Simulation summary

1. V2Co9Ni in P4/mmm, #123: r2SCAN E_f 0.00 eV/atom